Relaxed structures from a DFT study of K on Zr's site in HfZrO4 (P-1)

They can include metastable forms and reference structures, such as a clean host or a free molecule. Learned potentials proposed many of the starting structures, and made any amorphous part.

A periodic cell (Hf24KO96Zr23, charge -2, atomic moments summing to 0.9 μB), relaxed in r2SCAN:
144
Lattice="4.2063 -10.4216 -5.2528 -4.2767 -10.3946 5.2606 -6.9153 -0.0147 -10.4522" pbc="T T T"
Zr -3.558 -10.642 -14.152
O -2.646 -8.98 -13.115
O -4.28 -6.122 -12.258
O -4.347 -11.295 -12.243
K -0.794 -10.39 -11.961
Hf -3.075 -7.688 -11.568
Hf -3.174 -12.819 -11.541
O -4.897 -13.895 -11.263
O -4.868 -8.673 -11.278
O -6.734 -16.906 -10.557
O -6.746 -11.696 -10.567
O -6.705 -6.496 -10.562
O -6.668 -1.292 -10.583
O -1.727 -11.887 -10.394
O -2.146 -9.051 -10.228
O -3.919 -17.364 -9.659
O -4.025 -12.103 -9.66
O -3.914 -6.934 -9.652
Hf -5.662 -18.467 -9.365
Hf -5.647 -13.231 -9.362
Hf -5.599 -8.029 -9.38
Hf -0.452 -8.041 -9.439
Hf -5.604 -2.849 -9.361
Zr -2.736 -15.86 -8.95
Zr -2.698 -10.636 -8.966
Zr -2.699 -5.462 -8.955
Zr -7.841 -15.873 -8.907
Zr -7.839 -10.633 -8.921
Zr -7.824 -5.435 -8.919
O -4.462 -14.735 -8.663
O 0.692 -9.573 -8.705
O -4.463 -9.545 -8.662
O -4.428 -4.36 -8.658
O -1.097 -6.571 -7.972
O -6.395 -1.539 -8.009
O -6.216 -16.951 -7.939
O -6.279 -11.775 -7.945
O -1.095 -11.764 -7.916
O -6.242 -6.591 -7.946
O -6.771 -14.262 -7.704
O -1.624 -14.236 -7.739
O -6.765 -9.064 -7.728
O -1.588 -9.078 -7.694
O -6.74 -3.945 -7.688
O 1.717 -11.295 -7.056
O -3.389 -16.396 -6.995
O -8.553 -11.265 -6.973
O -3.428 -11.292 -7.03
O -8.543 -6.06 -7.002
O -3.392 -6.081 -7.01
Zr -5.146 -10.184 -6.765
Zr -0.022 -10.196 -6.757
Zr -5.177 -15.4 -6.741
Zr -5.154 -5.012 -6.736
Hf -2.288 -17.981 -6.302
Hf -7.402 -12.805 -6.292
Hf -2.25 -12.787 -6.315
Hf -7.396 -7.596 -6.316
Hf -2.216 -7.611 -6.326
O 1.171 -8.664 -6.069
O -9.154 -8.593 -6.115
O -3.976 -3.421 -6.058
O -3.979 -18.837 -6.002
O -9.119 -13.878 -6.027
O -3.983 -13.856 -6.03
O -3.934 -8.678 -6.037
O -5.832 -11.68 -5.356
O -5.846 -16.86 -5.32
O -0.693 -11.685 -5.329
O -5.795 -6.512 -5.344
O -0.652 -6.501 -5.349
O -6.248 -9.109 -5.159
O -6.303 -14.331 -5.095
O -1.167 -14.323 -5.123
O -1.14 -9.138 -5.103
O -6.271 -3.999 -5.102
O -1.103 -3.974 -5.094
O 2.109 -12.147 -4.455
O -8.132 -12.192 -4.36
O -3.02 -12.143 -4.412
O -2.967 -6.96 -4.411
O 2.151 -6.975 -4.435
O -2.994 -1.762 -4.42
O -2.964 -17.328 -4.336
Hf -4.722 -13.251 -4.151
Hf 0.414 -13.213 -4.153
Hf -4.704 -8.001 -4.138
Hf 0.433 -8.042 -4.146
Hf -4.75 -2.805 -4.109
Zr -6.977 -10.559 -3.807
Zr -1.795 -15.825 -3.706
Zr -1.822 -10.625 -3.691
O -8.645 -9.548 -3.698
Zr -1.792 -5.454 -3.684
O 1.558 -14.748 -3.451
O 1.546 -9.581 -3.463
O -3.55 -14.736 -3.425
O -3.539 -9.525 -3.421
O -3.515 -4.347 -3.44
O -5.25 -11.728 -2.763
O -0.233 -16.979 -2.723
O -0.249 -11.773 -2.724
O -0.204 -6.581 -2.724
O -5.32 -6.512 -2.74
O -0.77 -19.464 -2.53
O -5.849 -14.252 -2.472
O -0.732 -14.249 -2.49
O -0.734 -9.055 -2.49
O -5.83 -8.98 -2.533
O -0.683 -3.858 -2.488
O -2.517 -16.457 -1.756
O -2.552 -11.271 -1.765
O -7.072 -11.227 -1.811
O -2.509 -6.075 -1.771
Zr -4.254 -15.421 -1.51
Zr 0.838 -15.393 -1.513
Zr -4.317 -10.173 -1.507
Zr 0.868 -10.19 -1.523
Zr -4.251 -4.971 -1.518
Zr 0.911 -5.01 -1.522
Hf -1.373 -18.011 -1.084
Hf -1.382 -12.794 -1.078
Hf -1.355 -7.605 -1.072
Hf -1.323 -2.38 -1.076
Hf -6.451 -12.935 -0.957
O -3.104 -13.862 -0.791
O -3.086 -8.66 -0.806
O -3.052 -3.455 -0.808
O -4.9 -11.717 -0.059
O -4.87 -6.455 -0.085
O -0.308 -19.552 0.055
O -0.301 -14.342 0.122
O -5.398 -9.131 0.117
O -0.269 -9.129 0.115
O -0.245 -3.93 0.122
O -2.094 -6.966 0.837
O -2.101 -12.176 0.855
Hf -3.813 -13.222 1.138
Hf -3.827 -8.019 1.097
Zr -6.06 -10.63 1.537
O -2.665 -14.765 1.812
O -2.679 -9.562 1.776
O -4.469 -11.761 2.531
Zr -3.383 -10.168 3.726

A periodic cell (Hf12KO48Zr11, charge +1), relaxed in r2SCAN with forces of up to 0.36 eV/Å left:
72
Lattice="-6.0065 5.1987 -5.2178 -6.0416 -5.2094 -5.2139 -3.3502 0.0228 10.493" pbc="T T T"
K -9.641 -0.298 -6.581
Hf -7.373 2.846 -6.324
Hf -7.306 -2.705 -5.952
O -9.071 1.958 -6.023
O -11.562 1.262 -5.206
O -11.088 -1.458 -5.13
O -6.285 1.293 -5.124
O -6.178 -3.947 -4.831
O -8.238 -1.645 -4.48
O -8.103 3.546 -4.383
Hf -9.787 2.422 -4.245
Zr -12.094 -0.304 -3.706
Zr -6.922 -0.214 -3.713
Zr -6.883 4.857 -3.584
O -8.651 0.912 -3.47
O -5.421 -1.524 -2.715
O -10.488 -1.356 -2.665
O -5.444 3.656 -2.715
O -11.019 1.392 -2.647
O -5.857 1.219 -2.463
O -7.734 -0.864 -1.857
O -12.76 -0.862 -1.751
O -2.495 -0.789 -1.797
O -7.684 4.287 -1.74
Zr -9.42 0.27 -1.59
O -5.673 -4.029 -1.494
Zr -4.27 0.19 -1.502
Zr -14.446 0.199 -1.445
Hf -6.595 -2.267 -1.005
Hf -6.476 2.777 -1.04
O -8.196 1.694 -0.77
O -3.105 1.76 -0.783
O -8.279 -3.409 -0.746
O -4.986 -1.264 -0.093
O -10.085 -1.208 -0.122
O -10.564 1.363 -0.007
O -5.385 1.23 0.145
O -7.339 3.49 0.829
O -12.386 -1.708 0.875
O -7.327 -1.67 0.869
Hf -8.957 -2.866 1.12
Hf -8.988 2.425 1.086
Hf -3.886 2.393 1.151
Zr -11.254 -0.051 1.328
Zr -6.079 -0.171 1.562
O -12.938 0.892 1.679
O -7.82 -4.361 1.797
O -7.784 0.957 1.862
O -2.525 0.97 1.868
O -9.497 -1.165 2.409
O -4.464 -1.3 2.482
O -9.566 3.906 2.526
O -10.141 1.409 2.698
O -4.946 1.371 2.763
O -10.028 -3.782 2.873
O -10.804 -1.167 3.123
O -6.792 -0.805 3.466
Zr -3.346 0.236 3.72
Zr -8.508 0.325 3.762
Hf -5.571 -2.313 4.042
Hf -5.558 2.83 4.19
O -7.334 -3.358 4.355
O -7.296 1.783 4.457
O -4.016 -1.23 5.098
O -9.128 -1.272 5.172
O -9.12 3.96 5.158
O -4.514 1.327 5.407
O -6.249 -1.661 6.005
Hf -7.874 -2.698 6.309
Hf -8.051 2.395 6.359
Zr -5.119 -0.157 6.793
O -6.902 0.872 7.066

A periodic cell (Hf12KO48Zr11, charge +1), relaxed in HSE06:
72
Lattice="-6.0065 5.1987 -5.2178 -6.0416 -5.2094 -5.2139 -3.3502 0.0228 10.493" pbc="T T T"
K -9.612 -0.417 -6.62
Hf -7.317 -2.706 -6.021
O -10.278 1.734 -5.863
O -6.194 -4.057 -5.11
O -11.081 -1.406 -5.11
O -6.294 1.274 -5.11
O -11.403 1.416 -4.996
O -8.213 -1.666 -4.48
O -8.117 3.401 -4.538
Hf -9.823 2.503 -3.966
Zr -6.905 -0.239 -3.685
Zr -12.025 -0.301 -3.639
Zr -6.872 4.965 -3.58
O -8.636 0.898 -3.454
O -6.065 -3.765 -2.652
O -5.276 -1.331 -2.677
O -5.46 3.711 -2.729
O -10.46 -1.356 -2.644
O -5.826 1.259 -2.463
O -10.919 1.363 -2.429
O -7.659 -0.938 -1.865
O -12.788 -0.93 -1.801
O -2.535 -0.931 -1.806
O -7.748 4.234 -1.837
Zr -9.331 0.219 -1.525
Zr -4.282 0.193 -1.471
Zr -14.416 0.256 -1.507
Hf -6.4 -2.399 -1.135
Hf -6.468 2.815 -1.046
O -8.156 -3.523 -0.768
O -3.121 1.788 -0.81
O -8.144 1.672 -0.735
O -10.06 -1.238 -0.126
O -4.958 -1.18 -0.017
O -10.465 1.353 0.09
O -5.406 1.273 0.153
O -7.307 -1.633 0.77
O -7.344 3.601 0.785
O -12.395 -1.65 0.875
Hf -8.883 -2.855 1.05
Hf -8.932 2.445 1.11
Hf -3.88 2.38 1.156
Zr -11.215 -0.044 1.339
Zr -6.112 -0.181 1.544
O -2.664 0.83 1.779
O -7.658 -4.25 1.853
O -12.748 1.005 1.854
O -7.756 0.992 1.92
O -9.472 -1.131 2.397
O -9.546 3.957 2.538
O -4.527 -1.285 2.562
O -9.978 -3.76 2.779
O -10.096 1.446 2.785
O -4.954 1.367 2.781
O -10.724 -1.128 3.096
O -6.851 -0.882 3.434
Zr -3.359 0.236 3.716
Zr -8.49 0.289 3.8
Hf -5.616 -2.327 4.176
Hf -5.557 2.814 4.204
Hf -10.522 2.97 4.162
O -7.269 -3.482 4.511
O -7.277 1.719 4.525
O -4.046 -1.221 5.137
O -9.062 3.948 5.133
O -9.142 -1.313 5.212
O -4.47 1.307 5.379
O -6.342 -1.647 6.059
Hf -8.019 -2.825 6.445
Hf -8.04 2.385 6.402
Zr -5.166 -0.182 6.784
O -6.823 0.938 7.138

A periodic cell (Hf12KO48Zr11, charge -1), relaxed in HSE06 with forces of up to 0.44 eV/Å left:
72
Lattice="-6.0065 5.1987 -5.2178 -6.0416 -5.2094 -5.2139 -3.3502 0.0228 10.493" pbc="T T T"
O -9.18 2.104 -7.46
O -8.114 -0.856 -7.003
K -10.214 0.054 -6.59
Hf -7.355 -2.459 -6.224
O -6.244 -3.992 -5.102
O -11.093 -1.485 -5.075
O -6.302 1.246 -5.118
O -11.405 1.381 -4.905
O -8.192 3.281 -4.581
O -8.11 -1.797 -4.332
Hf -9.874 -2.824 -4.069
Hf -4.72 -2.785 -4.014
Hf -9.933 2.431 -3.947
Zr -6.955 -0.232 -3.668
Zr -12.045 -0.247 -3.643
O -8.71 0.837 -3.454
O -5.524 3.721 -2.799
O -5.345 -1.289 -2.67
O -6.007 -3.792 -2.62
O -10.474 -1.344 -2.61
O -5.845 1.29 -2.467
O -10.948 1.338 -2.347
O -7.732 4.251 -1.851
O -12.828 -0.937 -1.781
O -7.663 -0.906 -1.777
O -2.445 -0.722 -1.734
Zr -9.364 0.189 -1.46
Zr -4.251 0.228 -1.473
Zr -14.489 0.247 -1.44
Hf -6.414 -2.443 -1.087
Hf -6.481 2.818 -1.064
O -8.161 -3.528 -0.767
O -8.167 1.697 -0.764
O -3.109 1.809 -0.785
O -10.024 -1.301 -0.056
O -4.836 -1.317 -0.089
O -5.386 1.189 0.14
O -10.447 1.251 0.193
O -7.2 -1.697 0.781
O -7.36 3.619 0.769
O -12.407 -1.623 0.886
Hf -8.874 -2.829 1.124
Hf -8.914 2.399 1.119
Zr -6.061 -0.221 1.55
Zr -0.93 -0.249 1.515
Zr -11.004 -0.296 1.624
O -2.706 0.752 1.773
O -7.711 -4.268 1.931
O -7.676 0.948 1.878
O -12.571 1.144 1.959
O -9.332 -1.32 2.457
O -9.593 3.885 2.522
O -4.502 -1.347 2.579
O -10.041 -3.815 2.787
O -9.954 1.365 2.774
O -4.931 1.362 2.796
O -6.778 -0.908 3.455
Zr -3.352 0.219 3.741
Zr -8.476 0.198 3.777
Hf -10.668 2.871 4.069
Hf -5.58 2.828 4.215
Hf -5.615 -2.378 4.259
O -7.274 1.703 4.513
O -7.261 -3.546 4.62
O -4.045 -1.255 5.149
O -9.161 3.929 5.107
O -9.122 -1.293 5.226
O -4.462 1.299 5.401
O -6.38 -1.59 6.058
Hf -8.086 2.386 6.369
Zr -5.16 -0.15 6.798
O -6.853 0.959 7.124

A periodic cell (Hf12KO48Zr11, charge -2, net moment 1 μB), relaxed in HSE06 with forces of up to 0.33 eV/Å left:
72
Lattice="-6.0065 5.1987 -5.2178 -6.0416 -5.2094 -5.2139 -3.3502 0.0228 10.493" pbc="T T T"
K -10.13 0.028 -6.671
Hf -7.365 2.858 -6.267
Hf -7.32 -2.543 -6.184
O -9.059 1.981 -5.986
O -6.247 -3.991 -5.126
O -11.065 -1.445 -5.103
O -6.266 1.249 -5.094
O -11.5 1.36 -4.938
O -8.126 -1.757 -4.393
O -8.06 3.511 -4.336
Hf -9.795 2.388 -4.156
Hf -9.884 -2.812 -4.076
Zr -6.899 -0.256 -3.661
Zr -12.031 -0.207 -3.679
O -8.625 0.846 -3.41
O -5.485 3.677 -2.755
O -5.273 -1.342 -2.684
O -5.969 -3.761 -2.606
O -10.454 -1.347 -2.638
O -10.921 1.332 -2.423
O -5.834 1.258 -2.449
O -7.633 -0.914 -1.79
O -2.464 -0.755 -1.766
O -12.765 -0.847 -1.731
O -7.651 4.353 -1.724
Zr -14.487 0.219 -1.481
Zr -9.339 0.215 -1.503
Zr -4.263 0.202 -1.488
Hf -6.414 -2.466 -1.07
Hf -6.462 2.818 -1.036
O -8.22 -3.464 -0.778
O -8.164 1.715 -0.76
O -3.103 1.822 -0.831
O -10.047 -1.251 -0.085
O -4.919 -1.259 -0.082
O -5.372 1.216 0.148
O -10.468 1.309 0.112
O -7.269 -1.694 0.838
O -12.334 -1.767 0.903
O -7.302 3.533 0.852
Hf -8.93 -2.832 1.098
Hf -8.94 2.427 1.131
Zr -11.175 -0.134 1.443
Zr -6.064 -0.228 1.549
Zr -0.85 -0.216 1.596
O -12.828 0.859 1.582
O -7.788 -4.337 1.832
O -2.655 0.84 1.807
O -7.754 0.91 1.855
O -9.476 -1.282 2.502
O -4.488 -1.337 2.522
O -9.573 3.925 2.527
O -10.075 -3.809 2.76
O -10.042 1.433 2.752
O -4.956 1.368 2.762
O -11.283 -0.802 3.43
O -6.775 -0.823 3.48
Zr -3.353 0.222 3.709
Zr -8.524 0.256 3.754
Hf -5.597 -2.366 4.152
Hf -5.573 2.824 4.186
O -7.36 -3.381 4.376
O -7.309 1.76 4.447
O -4.029 -1.246 5.124
O -9.123 -1.279 5.207
O -9.081 3.96 5.16
O -4.486 1.283 5.365
O -6.302 -1.725 6.091
Hf -8.038 -2.826 6.389
Hf -8.061 2.385 6.367
Zr -5.153 -0.193 6.781
O -6.878 0.876 7.069

A periodic cell (Hf12KO48Zr11, charge -3), relaxed in HSE06 with forces of up to 0.20 eV/Å left:
72
Lattice="-6.0065 5.1987 -5.2178 -6.0416 -5.2094 -5.2139 -3.3502 0.0228 10.493" pbc="T T T"
O -8.228 -0.898 -7.075
K -10.281 0.109 -6.687
Hf -7.334 -2.414 -6.3
Hf -7.363 2.831 -6.271
O -9.059 1.967 -5.976
O -6.252 -3.985 -5.155
O -11.063 -1.447 -5.101
O -6.265 1.243 -5.092
O -11.517 1.375 -4.916
O -8.099 -1.772 -4.378
O -8.055 3.497 -4.338
Hf -9.791 2.377 -4.151
Hf -9.856 -2.811 -4.098
Zr -6.909 -0.256 -3.665
Zr -12.041 -0.219 -3.672
O -8.633 0.841 -3.397
O -5.509 3.674 -2.782
O -5.278 -1.34 -2.696
O -6.021 -3.733 -2.634
O -10.445 -1.347 -2.629
O -10.925 1.317 -2.41
O -5.827 1.259 -2.449
O -7.632 -0.894 -1.772
O -2.465 -0.784 -1.78
O -12.775 -0.854 -1.742
O -7.635 4.373 -1.718
Zr -14.507 0.229 -1.484
Zr -9.361 0.208 -1.471
Zr -4.243 0.211 -1.49
Hf -6.419 -2.443 -1.074
Hf -6.46 2.817 -1.043
O -8.222 -3.441 -0.798
O -8.173 1.726 -0.773
O -3.079 1.778 -0.812
O -10.052 -1.26 -0.055
O -4.891 -1.254 -0.086
O -5.374 1.217 0.141
O -10.468 1.29 0.145
O -7.222 -1.701 0.822
O -7.304 3.519 0.848
O -12.357 -1.781 0.87
Hf -8.923 -2.8 1.121
Hf -8.943 2.398 1.133
Zr -6.031 -0.231 1.544
Zr -11.202 -0.208 1.584
Zr -0.859 -0.202 1.559
O -12.838 0.881 1.578
O -7.794 -4.347 1.825
O -2.67 0.817 1.801
O -7.735 0.894 1.834
O -9.372 -1.354 2.519
O -4.464 -1.356 2.525
O -9.577 3.892 2.522
O -10.088 -3.834 2.746
O -10.033 1.385 2.776
O -4.941 1.37 2.758
O -6.722 -0.818 3.479
Zr -8.501 0.207 3.728
Zr -3.342 0.231 3.72
Hf -5.581 -2.385 4.168
Hf -5.575 2.823 4.188
O -7.357 -3.378 4.357
O -7.308 1.746 4.432
O -4.019 -1.249 5.13
O -9.089 3.952 5.14
O -9.131 -1.261 5.189
O -4.482 1.282 5.363
O -6.315 -1.715 6.076
Hf -8.058 -2.837 6.364
Hf -8.066 2.379 6.356
Zr -5.146 -0.198 6.777
O -6.872 0.877 7.064

A periodic cell (Hf12KO48Zr11, charge -2, net moment 1 μB), relaxed in HSE06 with forces of up to 0.32 eV/Å left:
72
Lattice="-6.0065 5.1987 -5.2178 -6.0416 -5.2094 -5.2139 -3.3502 0.0228 10.493" pbc="T T T"
K -10.166 0.045 -6.68
Hf -7.366 2.849 -6.27
Hf -7.312 -2.537 -6.208
O -9.065 1.98 -5.989
O -6.255 -3.992 -5.133
O -11.066 -1.447 -5.106
O -6.266 1.247 -5.098
O -11.507 1.358 -4.939
O -8.118 -1.769 -4.392
O -8.059 3.498 -4.334
Hf -9.799 2.384 -4.156
Hf -9.879 -2.813 -4.084
Zr -6.903 -0.259 -3.666
Zr -12.036 -0.214 -3.679
O -8.632 0.837 -3.419
O -5.491 3.672 -2.761
O -5.276 -1.345 -2.689
O -5.983 -3.758 -2.612
O -10.452 -1.353 -2.639
O -5.835 1.257 -2.454
O -10.927 1.327 -2.428
O -7.633 -0.911 -1.788
O -2.466 -0.761 -1.767
O -12.764 -0.848 -1.731
O -7.646 4.362 -1.719
Zr -14.492 0.213 -1.485
Zr -9.346 0.212 -1.506
Zr -4.263 0.2 -1.495
Hf -6.421 -2.466 -1.073
Hf -6.464 2.811 -1.041
O -8.231 -3.457 -0.784
O -8.175 1.721 -0.772
O -3.103 1.82 -0.838
O -10.044 -1.256 -0.082
O -4.923 -1.262 -0.084
O -5.374 1.214 0.142
O -10.475 1.304 0.108
O -7.271 -1.702 0.842
O -12.336 -1.774 0.896
O -7.3 3.517 0.856
Hf -8.938 -2.834 1.101
Hf -8.945 2.42 1.126
Zr -11.182 -0.139 1.442
Zr -6.061 -0.23 1.544
Zr -0.855 -0.219 1.588
O -12.842 0.853 1.573
O -7.795 -4.348 1.821
O -2.664 0.827 1.801
O -7.768 0.89 1.842
O -9.529 -1.309 2.533
O -4.492 -1.344 2.521
O -9.575 3.91 2.524
O -10.078 -3.828 2.755
O -10.049 1.419 2.75
O -4.959 1.364 2.757
O -11.346 -0.797 3.439
O -6.777 -0.828 3.476
Zr -3.357 0.219 3.708
Zr -8.52 0.251 3.749
Hf -5.6 -2.374 4.148
Hf -5.572 2.82 4.181
O -7.367 -3.38 4.366
O -7.313 1.76 4.437
O -4.033 -1.251 5.121
O -9.126 -1.277 5.2
O -9.084 3.956 5.156
O -4.491 1.28 5.363
O -6.306 -1.733 6.087
Hf -8.047 -2.828 6.382
Hf -8.062 2.383 6.363
Zr -5.155 -0.2 6.779
O -6.881 0.868 7.06

A periodic cell (Hf12KO48Zr11, net moment 1 μB), relaxed in HSE06 with forces of up to 0.11 eV/Å left:
72
Lattice="-6.0065 5.1987 -5.2178 -6.0416 -5.2094 -5.2139 -3.3502 0.0228 10.493" pbc="T T T"
O -9.141 2.047 -7.239
O -8.191 -0.84 -7.065
K -10.283 -0.002 -6.607
Hf -7.408 -2.443 -6.289
O -6.298 -3.969 -5.165
O -11.107 -1.507 -5.07
O -6.272 1.269 -5.1
O -11.385 1.376 -4.918
O -8.178 3.309 -4.579
O -8.121 -1.782 -4.374
Hf -9.875 -2.832 -4.073
Hf -4.871 -2.747 -4.141
Hf -9.931 2.437 -3.944
Zr -6.975 -0.216 -3.665
Zr -12.042 -0.251 -3.647
O -8.698 0.857 -3.444
O -5.541 3.7 -2.791
O -5.979 -3.803 -2.67
O -5.347 -1.311 -2.689
O -10.466 -1.341 -2.617
O -5.831 1.268 -2.459
O -10.937 1.341 -2.34
O -7.747 4.23 -1.861
O -12.829 -0.948 -1.802
O -7.671 -0.922 -1.8
O -2.453 -0.816 -1.781
Zr -9.366 0.184 -1.46
Zr -4.251 0.202 -1.478
Zr -14.483 0.256 -1.466
Hf -6.414 -2.444 -1.092
Hf -6.495 2.797 -1.063
O -8.135 -3.556 -0.76
O -3.116 1.783 -0.8
O -8.17 1.678 -0.743
O -10.012 -1.302 -0.062
O -4.833 -1.331 -0.099
O -5.383 1.169 0.139
O -10.468 1.252 0.219
O -7.382 3.647 0.749
O -7.209 -1.682 0.753
O -12.39 -1.599 0.883
Hf -8.874 -2.838 1.11
Hf -8.904 2.408 1.126
Zr -0.945 -0.252 1.526
Zr -6.061 -0.228 1.543
Zr -10.963 -0.299 1.603
O -2.698 0.765 1.785
O -7.673 0.953 1.892
O -7.674 -4.221 1.959
O -12.508 1.41 2.125
O -9.362 -1.323 2.456
O -9.553 3.905 2.533
O -4.51 -1.342 2.578
O -10.048 -3.819 2.753
O -9.945 1.383 2.794
O -4.933 1.363 2.793
O -6.801 -0.945 3.449
Zr -3.36 0.214 3.74
Zr -8.446 0.222 3.771
Hf -10.541 2.897 4.139
Hf -5.572 2.831 4.204
Hf -5.62 -2.392 4.265
O -7.261 1.706 4.525
O -7.233 -3.618 4.705
O -9.11 3.963 5.139
O -9.162 -1.278 5.183
O -4.073 -1.274 5.158
O -4.45 1.29 5.382
O -6.423 -1.619 6.066
Hf -8.048 2.384 6.398
Zr -5.16 -0.175 6.787
O -6.828 0.951 7.135

A periodic cell (Hf12KO48Zr11, charge +1), relaxed in DD-RSH-CAM with forces of up to 0.15 eV/Å left:
72
Lattice="-6.0065 5.1987 -5.2178 -6.0416 -5.2094 -5.2139 -3.3502 0.0228 10.493" pbc="T T T"
K -9.645 -0.417 -6.639
Hf -7.315 -2.701 -6.024
O -10.29 1.72 -5.83
O -6.187 -4.049 -5.107
O -11.092 -1.419 -5.11
O -6.276 1.276 -5.106
O -11.417 1.43 -4.969
O -8.125 3.41 -4.555
O -8.218 -1.654 -4.495
Hf -9.817 2.503 -3.958
Zr -6.908 -0.239 -3.685
Zr -12.033 -0.309 -3.641
O -8.619 0.912 -3.432
O -6.05 -3.773 -2.651
O -5.285 -1.332 -2.68
O -5.483 3.701 -2.741
O -10.47 -1.35 -2.649
O -5.813 1.249 -2.458
O -10.898 1.362 -2.416
O -7.666 -0.952 -1.881
O -7.759 4.222 -1.853
O -12.804 -0.949 -1.825
O -2.54 -0.94 -1.828
Zr -9.327 0.215 -1.524
Zr -4.278 0.19 -1.47
Zr -14.413 0.257 -1.506
Hf -6.403 -2.404 -1.134
Hf -6.477 2.807 -1.049
O -8.147 -3.537 -0.751
O -3.103 1.753 -0.778
O -8.136 1.655 -0.718
O -10.074 -1.234 -0.132
O -4.97 -1.181 -0.026
O -10.456 1.354 0.102
O -5.396 1.27 0.159
O -7.316 -1.619 0.755
O -7.354 3.612 0.764
O -12.412 -1.625 0.853
Hf -8.874 -2.855 1.055
Hf -8.927 2.445 1.112
Hf -3.875 2.379 1.156
Zr -11.219 -0.039 1.337
Zr -6.114 -0.183 1.538
Zr -0.873 -0.229 1.639
O -2.653 0.841 1.806
O -7.648 -4.244 1.868
O -12.723 1.037 1.87
O -7.742 1.002 1.932
O -9.487 -1.121 2.394
O -9.558 3.962 2.531
O -4.536 -1.281 2.555
O -9.958 -3.758 2.788
O -10.07 1.447 2.794
O -4.938 1.367 2.788
O -10.742 -1.137 3.076
O -6.863 -0.901 3.411
Zr -3.356 0.235 3.72
Zr -8.48 0.29 3.796
Hf -5.618 -2.328 4.175
Hf -5.559 2.815 4.201
Hf -10.521 2.974 4.155
O -7.253 -3.505 4.528
O -7.262 1.7 4.541
O -4.058 -1.221 5.131
O -9.072 3.953 5.124
O -9.154 -1.311 5.208
O -4.458 1.312 5.387
O -6.357 -1.623 6.037
Hf -8.015 -2.822 6.443
Hf -8.037 2.384 6.398
Zr -5.173 -0.181 6.78
O -6.81 0.956 7.157

A periodic cell (Hf12KO48Zr11, charge -1), relaxed in DD-RSH-CAM with forces of up to 0.24 eV/Å left:
72
Lattice="-6.0065 5.1987 -5.2178 -6.0416 -5.2094 -5.2139 -3.3502 0.0228 10.493" pbc="T T T"
O -9.169 2.091 -7.455
O -8.145 -0.899 -7.041
K -10.223 0.047 -6.599
Hf -7.36 -2.462 -6.222
O -6.233 -3.989 -5.098
O -11.108 -1.496 -5.077
O -6.288 1.244 -5.111
O -11.393 1.383 -4.894
O -8.199 3.292 -4.596
O -8.125 -1.772 -4.354
Hf -9.873 -2.823 -4.069
Hf -4.718 -2.786 -4.015
Hf -9.929 2.435 -3.942
Zr -6.957 -0.233 -3.666
Zr -12.052 -0.249 -3.647
O -8.692 0.859 -3.43
O -5.543 3.715 -2.809
O -5.354 -1.29 -2.676
O -5.998 -3.786 -2.622
O -10.489 -1.337 -2.617
O -5.83 1.285 -2.457
O -10.931 1.343 -2.337
O -7.747 4.231 -1.869
O -12.841 -0.954 -1.802
O -7.673 -0.923 -1.797
O -2.451 -0.727 -1.757
Zr -9.36 0.19 -1.461
Zr -4.246 0.227 -1.471
Zr -14.481 0.25 -1.437
Hf -6.416 -2.443 -1.084
Hf -6.489 2.814 -1.066
O -3.094 1.779 -0.756
O -8.146 -3.547 -0.743
O -8.152 1.675 -0.738
O -10.036 -1.299 -0.064
O -4.85 -1.319 -0.093
O -5.371 1.184 0.152
O -10.433 1.254 0.2
O -7.21 -1.679 0.764
O -7.373 3.634 0.751
O -12.414 -1.616 0.861
Hf -8.869 -2.825 1.129
Hf -8.911 2.398 1.123
Zr -6.068 -0.22 1.549
Zr -0.933 -0.247 1.516
Zr -11.015 -0.296 1.618
O -2.688 0.776 1.801
O -7.662 0.966 1.9
O -7.695 -4.248 1.952
O -12.56 1.164 1.967
O -9.344 -1.307 2.444
O -9.607 3.886 2.514
O -4.515 -1.34 2.57
O -10.024 -3.818 2.797
O -9.945 1.362 2.782
O -4.914 1.361 2.806
O -6.791 -0.924 3.438
Zr -3.344 0.221 3.746
Zr -8.472 0.199 3.776
Hf -10.671 2.876 4.063
Hf -5.583 2.827 4.213
Hf -5.618 -2.376 4.26
O -7.263 1.686 4.53
O -7.251 -3.558 4.637
O -4.058 -1.257 5.141
O -9.169 3.933 5.099
O -9.135 -1.298 5.218
O -4.447 1.302 5.411
O -6.389 -1.58 6.051
Hf -8.083 2.384 6.368
Zr -5.166 -0.145 6.796
O -6.843 0.978 7.143
